r2SCAN gives hafnium(IV) carbide in Fm-3m, No. 225 (in shear on (111) along [11-2], other stresses relaxed) (remark: past the first instability in r2SCAN) a lowest Christoffel eigenvalue ρv² over all propagation directions at 21% shear strain of 71.8 GPa and a lowest Christoffel eigenvalue ρv² over all propagation directions at 35% shear strain of -16.7 GPa. HSE06 predicts that a near-interfacial C DB (three back bonds to Si) with added O in a stack of SiO2 on {0001}-oriented 4H-SiC (0.9 Å into the 4H-SiC from interface 2, the C face, (000-1), of 4H-SiC against SiO2) (remark: one site in one model; the site was built around H, so may be tight; a lower structure may be missing; not checked against measurements) has a binding energy with respect to atomic O (positive = exothermic binding), q = +1 → +1 of 4.42 eV, a binding energy with respect to atomic O (positive = exothermic binding), q = 0 → 0 of 3.76 eV, an energy released on capture of an isolated oxygen atom from vacuum (E_F − E_V = 0 in 4H-SiC) of 4.28 eV and a binding energy relative to an isolated O atom with the Fermi level at midgap of 4H-SiC (positive = bound) of 3.76 eV. ωB97M-V/SMD//B3LYP-D4 predicts that H-rich nitride or polysilazane cluster SiH2(NH2)-H: Si-H bond cleavage by aqueous OH⁻ (3 further explicit waters, etchant at 1 mol/L, associative path) (remark: this method missed its lab check) has a ΔE_el(separated reactants → reactant complex) of -23.7 kJ/mol, an electronic energy of transition state 1 (silicon–oxygen bond formation) referenced to the infinitely separated reactants of -14.9 kJ/mol, a ΔE_elec of the first intermediate (adduct) vs. separated reactants of -47.2 kJ/mol, a TS2 electronic energy (H transfer, vs. free reactants) of -22.9 kJ/mol, an electronic energy of the second reaction intermediate (adduct) measured from the reactants at infinite separation of -54.9 kJ/mol and an electronic energy of TS3 (Si–O bond formation) relative to separated reactants of -26.8 kJ/mol. PBE0-D3(BJ)/SMD//B3LYP-D4 gives aqueous F⁻-assisted H2O2 oxidation of the Si-Si bond of SiH(SiH3)F-SiH3, a cluster model for silicon (3 further explicit waters, etchant at 1 mol/L, its parts already together, multistep oxidation) (remark: this method missed its lab check) a ΔG(separated reactants → reactant complex) at 25 °C of 15.4 kJ/mol, a ΔG(separated reactants → intermediate adduct) at 25 °C of 20.7 kJ/mol, a ΔG(TS2) vs. separated reactants (Si–O forming, Si–Si and O–O breaking, 3 H transfers, 25 °C) of 37.1 kJ/mol and a Gibbs energy ΔG of the post-reactive complex relative to the reactants at infinite separation (25 °C) of -503.0 kJ/mol. HSE06 gives an interstitial O2 molecule in amorphous In-Zn oxide (In:Zn = 1:5) (remark: a learned potential made the glass; not checked against measurements, and a related check on crystals missed) a s.d. of the 0/-2 charge transition level (CTL) among sites beside voids of 0.25 eV and a s.d. of the 0/-1 charge transition level (CTL) among sites beside voids of 0.28 eV. harmonic transition-state theory on RPBE//rev-vdW-DF2 gives the reaction Sc(acac)3* → Sc(CH3C(O)CHC(CH2)O)(acac)2* + H* on Al/Sc-terminated Al3Sc(111) precovered with 4.9 CH3 per nm² (2.03 nm² cell, acac: acetylacetonate) (remark: any barrier to entering the layer is left out; may be too fast, as any rise to the separated fragments isn't counted) a log10(reaction probability per collision from the gas) at 300 °C, site blocking by the layer ignored of -43.7. r2SCAN predicts that an extra Ir atom in amorphous Zr2Al2O7 (charge 0, mean over cells' lowest sites) (remark: this method missed its lab check; a learned potential made the glass) has a nearest-neighbour distance from Ir of 1.98 Å. rev-vdW-DF2 predicts that the band of the O-H stretch of weakly hydrogen-bonded OH bonded to Ge and Hf (one mode per cell) at the reacting site after the step O-H* + HfCl4 → O-HfCl3* + HCl on (2×1)-reconstructed Ge(100) surface with each dimer capped by one OH and one H and all OH on the same side of the row (1.3 nm² cell) (remark: not checked against measurements; the product may have lower forms) has an out-of-plane IR intensity per cell of 24 km/mol. harmonic transition-state theory on r2SCAN+rVV10//rev-vdW-DF2 gives dissociation of adsorbed AlH(CH3)2 into Al(CH3)2* and H* on Al-terminated Al3Ta(110) bearing 8.6 CH3 per nm² (1.4 nm² cell) (remark: the same calculation in rev-vdW-DF2 missed its lab check on clean surfaces' barriers; the layer has a lower arrangement that the search missed; the layer rearranges into a higher form than its reference, and a lower one may exist) a log10(reaction probability per collision from the gas) at 300 °C, site blocking by the layer ignored of -13.2. r2SCAN gives the 13 O atoms (those within 4 Å of the defect) at interstitial H (charge -1; as H on metal; nearest metals Zn at 1.6 Å, Zn at 1.8 Å, Ga at 2.8 Å, Zn at 2.9 Å and Zn at 2.9 Å) in amorphous GaZnO_x (Ga/Zn = 1/1) (remark: not checked against measurements; a learned potential made the glass; usually not the lowest form at this charge; without the cell's charged background, about 0.2 eV higher per unit of positive charge) an average O 1s XPS binding-energy shift (initial-state approximation, referenced to the same atoms without the defect) of -0.25 eV. PBEsol on HSE06 geometries gives a Ga substitutional on Si neighboring a S substitutional on C in 4H-carborundum (4H polytype, charge 0, spin 1/2, on the hexagonal site of C and the hexagonal site of Si, about C1 symmetry, nucleus: S with 3 Si at 2.16 to 2.19 Å and 1 Ga at 2.28 Å, part of the defect, 2.19 Å from the atom with the most spin) (remark: may not be the lowest state of this charge; the cell is far too small for this state; sensitive to the k-mesh; the isotropic part lacks core polarization) an A_iso(³³S) of 56.5 MHz and a dipolar part T of the ³³S hyperfine tensor (A∥ = A_iso + 2T) of 1.28 MHz. r2SCAN on r2SCAN+rVV10 geometries gives a surface Ti atom (bonded to 6 O; 1.5 Å below the adsorbate-free surface's top heavy atom) beside the adsorbed product of the step O-H* + Ti(OMe)4 → O-Ti(OMe)3* + MeOH on hydroxylated anatase TiO2(001) slab with 4.7 terminally bound OH per nm² of surface (coverage 0.78 per nm²) (remark: the real surface's full reconstruction is left out; the product may have lower forms) an atoms-in-molecules (AIM) charge on Ti in the ground state of 2.32 e. r2SCAN predicts that (111) cleavage through a layer of substitutional La on Rh sites in elemental rhodium in Fm-3m, No. 225 (4.0 La per nm² or 1 per 4 primitive cells of the plane, neutral cell, cut between atomic planes 2.19 Å apart) (remark: r2SCAN probably overstates the clean faces' magnetism) has a traction at a rigid opening displacement of 2.2 Å of 4.64 GPa. r2SCAN on HSE06 geometries predicts that a Ca substitutional on Hf neighboring a N substitutional on O in monoclinic hafnium(IV) oxide (charge -2, spin 1/2, on the O site with 4 Hf at a mean 2.20 Å, about C1 symmetry, nucleus: O with 3 Hf at 2.04 to 2.17 Å, 2.77 Å from the atom with the most spin) has a ¹⁷O quadrupole coupling constant of -0.58 MHz and a net unpaired spin inside the atomic Voronoi polyhedron of 0.036 electrons. r2SCAN+rVV10 predicts that initially unpassivated InP(110) with nitrogen adsorbed to an areal density of 1.4 atoms/nm² (1.47 nm² cell) (remark: a rebuilt layer, which a real surface needn't reach; this coverage is unstable against its neighbours, or a lower structure was missed) has a mean Bader charge before modification of surface In bonded to 1 N of the added atoms of 0.89 e, a mean QTAIM (Bader) atomic charge of surface In in the modified surface, 1 added N attached of 1.12 e, a mean d(In–P) of intact back bonds, pre-modification, surface In receiving 1 added N of 2.535 Å and an average length of the unbroken In–P back bonds after surface modification, for surface In atoms with 1 added N attached of 2.517 Å. r2SCAN+rVV10 gives single Sr atom on S-deficient freestanding monolayer 1T-TiS2, with a closest pair of S atoms removed from the top and bottom surfaces (where it lands) (remark: this method missed its lab check) an out-of-plane distance from the centre plane of the sheet of 2.39 Å.